[ωB97M-V//ωB97X-D3(BJ)] gaseous Mo(MeCp)(CO)2⁺, triplet, cation of: dicarbonyl(methylcyclopentadienyl)molybdenum (remark: the singlet is spin-contaminated, so the true gap may differ much; a ground state's spin is unsure): singlet energy relative to the triplet (without ZPE) = 0.03 eV
[B2GP-PLYP-D3(BJ)//ωB97X-D3(BJ)] gaseous VCl3(NMe2)⁻, triplet, anion of: trichloro(dimethylamido)vanadium (remark: the singlet is spin-contaminated, so the true gap is probably about twice this): singlet energy relative to the triplet (without ZPE) = 0.58 eV
[r2SCAN-D4//ωB97X-D3(BJ)] gaseous RuF2(NH2)⁺, triplet, cation of: amidodifluororuthenium (remark: the singlet is spin-contaminated, so the true gap is probably about twice this): singlet energy relative to the triplet (without ZPE) = 0.28 eV
[r2SCAN-D4//ωB97X-D3(BJ)] gaseous WCl5(AsH3)⁻, triplet, anion of: (arsine)pentachlorotungsten (remark: the singlet is spin-contaminated, so the true gap is probably about twice this): singlet energy relative to the triplet (without ZPE) = 0.30 eV
[PBE0-D3(BJ)//ωB97X-D3(BJ)] gaseous RhF2Cl, name: chlorodifluororhodium (remark: the singlet is spin-contaminated, so the true gap is probably about twice this): singlet energy relative to the triplet (without ZPE) = 0.33 eV
[ωB97M-V//ωB97X-D3(BJ)] gaseous TiBr⁻, triplet, anion of: titanium monobromide (remark: the singlet is spin-contaminated, so the true gap is probably about twice this): singlet energy relative to the triplet (without ZPE) = 0.44 eV
[PBE0-D3(BJ)//ωB97X-D3(BJ)] gaseous Ir(NH3)⁻, triplet, in loosely held pieces, anion of: ammineiridium (remark: the singlet is spin-contaminated, so the true gap is probably about twice this): singlet energy relative to the triplet (without ZPE) = 0.45 eV
[B2GP-PLYP-D3(BJ)//ωB97X-D3(BJ)] gaseous IrHCl⁺, triplet, cation of: chlorohydridoiridium (remark: the singlet is spin-contaminated, so the true gap is probably about twice this): singlet energy relative to the triplet (without ZPE) = 0.25 eV
[B2GP-PLYP-D3(BJ)//ωB97X-D3(BJ)] gaseous WClBr2⁺, triplet, cation of: dibromochlorotungsten (remark: the singlet is spin-contaminated, so the true gap may differ much; a ground state's spin is unsure): singlet energy relative to the triplet (without ZPE) = 0.07 eV
[B2GP-PLYP-D3(BJ)//ωB97X-D3(BJ)] gaseous Mo(EtCp)H2⁺, triplet, rearranged, cation of: (ethylcyclopentadienyl)dihydridomolybdenum: singlet energy relative to the triplet (without ZPE) = 0.13 eV, electronic spin-state splitting E_quintet − E_triplet = 0.37 eV
[B2GP-PLYP-D3(BJ)//ωB97X-D3(BJ)] gaseous V(NH2)2⁺, triplet, cation of: diamidovanadium (remark: the singlet is spin-contaminated, so the true gap is probably about twice this): singlet energy relative to the triplet (without ZPE) = 0.52 eV
[ωB97M-V//ωB97X-D3(BJ)] gaseous Zr(NMe2)⁻, triplet, anion of: (dimethylamido)zirconium (remark: the singlet is spin-contaminated, so the true gap is probably about twice this): singlet energy relative to the triplet (without ZPE) = 0.25 eV
[PBE0-D3(BJ)//ωB97X-D3(BJ)] gaseous ZrBr⁻, triplet, anion of: zirconium monobromide (remark: the singlet is spin-contaminated, so the true gap is probably about twice this): singlet energy relative to the triplet (without ZPE) = 0.28 eV
[B2GP-PLYP-D3(BJ)//ωB97X-D3(BJ)] gaseous NiCl2(py), name: dichloro(pyridine)nickel (remark: the singlet is spin-contaminated, so the true gap is probably about twice this): singlet energy relative to the triplet (without ZPE) = 0.64 eV
[PBE0-D3(BJ)//ωB97X-D3(BJ)] gaseous Rh(SiH3), name: (silyl)rhodium (remark: the singlet is spin-contaminated, so the true gap may differ much): singlet energy relative to the triplet (without ZPE) = 0.25 eV
[PBE0-D3(BJ)//ωB97X-D3(BJ)] gaseous Ir(CNMe)⁺, triplet, cation of: (methyl isocyanide)iridium (remark: the singlet is spin-contaminated, so the true gap is probably about twice this): singlet energy relative to the triplet (without ZPE) = 0.23 eV
[r2SCAN-D4//ωB97X-D3(BJ)] gaseous Ru(Me-amd)⁺, triplet, cation of: (N,N'-dimethylacetamidinato)ruthenium (remark: the singlet is spin-contaminated, so the true gap is probably about twice this): singlet energy relative to the triplet (without ZPE) = 0.24 eV
[r2SCAN-D4//ωB97X-D3(BJ)] gaseous VO(OiPr)2⁻, triplet, anion of: diisopropoxooxovanadium (remark: the singlet is spin-contaminated, so the true gap may differ much): singlet energy relative to the triplet (without ZPE) = 0.10 eV
[ωB97M-V//ωB97X-D3(BJ)] gaseous Sb(CF3), name: (trifluoromethyl)antimony (remark: the singlet is spin-contaminated, so the true gap is probably about twice this): singlet energy relative to the triplet (without ZPE) = 0.27 eV
[r2SCAN-D4//ωB97X-D3(BJ)] gaseous Ru(PhEt), name: (ethylbenzene)ruthenium (remark: the singlet is spin-contaminated, so the true gap is probably about twice this): singlet energy relative to the triplet (without ZPE) = 0.34 eV
[B2GP-PLYP-D3(BJ)//ωB97X-D3(BJ)] gaseous MoS2, name: molybdenum disulfide (remark: the singlet is spin-contaminated, so the true gap is probably about twice this; spin-contaminated): singlet energy relative to the triplet (without ZPE) = 0.17 eV
[r2SCAN-D4//ωB97X-D3(BJ)] gaseous IrCp(NCMe), name: (acetonitrile)(cyclopentadienyl)iridium (remark: the singlet is spin-contaminated, so the true gap is probably about twice this): singlet energy relative to the triplet (without ZPE) = 0.22 eV
[ωB97M-V//ωB97X-D3(BJ)] gaseous RuF2(NH2)⁻, triplet, anion of: amidodifluororuthenium (remark: the singlet is spin-contaminated, so the true gap is probably about twice this): singlet energy relative to the triplet (without ZPE) = 0.39 eV
[B2GP-PLYP-D3(BJ)//ωB97X-D3(BJ)] gaseous TeI⁺, triplet, cation of: tellurium monoiodide (remark: the singlet is spin-contaminated, so the true gap is probably about twice this): singlet energy relative to the triplet (without ZPE) = 0.28 eV